According to DFT-PBEsol, hexagonal diamond Si (P63/mmc) (+2.4% uniaxial strain along [1-100], other dimensions held) has an energy relative to the unstrained cell of 6.390 meV/atom and a uniaxial stress, positive in tension of 4.267 GPa.
According to DFT-PBE, a freestanding sheet of molybdenum(IV) selenide has an electron affinity of 3.86 eV.
According to DFT (LDA), ordered Mg0.5Zn0.5O (No. 12) has a volume of 9.4 Å³/atom.
According to DFT-PBE, In4BP5 (No. 8) (+2% (001) biaxial strain, out-of-plane dimension fixed) has a mean electron mass of 0.27 m_e.